Calculated properties

When RuPt2NiAl4 (space group Cmmm, no. 65) is calculated with PET-OMat-S (machine-learned potential), the volume per atom is 14 Å³/atom.
When Cs2PbHgCl6 (space group Fm-3m, no. 225) (-1.2% uniaxial strain along [111]) is calculated with TASK, the directional harmonic mean hole mass ⟨1/mh*⟩⁻¹ is 0.501 m0.
When NaCuBi2O2Se2 (space group P-4m2, no. 115) is calculated with sX-LDA, the calculated band gap is 1.4 eV.
We ran SCAN on CsAlSe2 (space group C2/c) and found that its formation energy from the elements is -1.4 eV per atom.